Calculated properties

bilayer of α-In2Se3 (fourfold side up) on α-In2Se3 (fourfold side down) midway between AbBcA BaCcB and AbBcA CbAaC stacking, compressive normal stress of 0.5 GPa across the layers, letters run bottom to top, capital letters denote anions | HSE06-D3(BJ) on r2SCAN+rVV10 geometries (remark: not checked against measurements; a layer's own planes slip at some shifts, so it may keep its form only by symmetry; sensitive to the layer spacing, which this method didn't relax) | energy (enthalpy) relative to AbBcA BaCcB stacking 39.44 meV per unit cell